## low-density a-InGaZnO$_4$ (ρ = 4.75 g/cm³), In atom (neighbours O at 2.12, 2.12 and 2.13 Å; nearest metal In at 3.25 Å; 2.36 Å from the defect) with the most spin in its sphere at an O vacancy (charge +1; the missing O was bonded to 3 In and 1 Ga; nearest metals In at 2.3 Å, Ga at 2.3 Å, In at 2.4 Å, In at 2.5 Å and In at 3.6 Å)
DFT (r2SCAN) results
remark: not checked against measurements; a learned potential made the glass; this method's Ga and In couplings were 30 to 70% too small in two measured radicals; the isotropic part lacks core polarization; this form is never the stable one in HSE06
isotropic ¹¹⁵In hyperfine coupling: 2397 MHz
principal ¹¹⁵In hyperfine value (smallest in size): 2323 MHz
principal ¹¹⁵In hyperfine value (middle in size): 2325 MHz
principal ¹¹⁵In hyperfine value (largest in size): 2543 MHz